{"formula": "Sc4Se3Te3", "sg": "#6", "xc": "DFT-PBEsol", "calculated band gap [eV]": 0.00}
{"formula": "2H-WSe2", "case": "at 2 gigapascals", "experiment": "WSe2 (P63/mmc): band gap 1.2 eV (n-type)", "xc": "GW (G0W0 from LDA)", "remark": "doubtful", "calculated band gap [eV]": 1.21}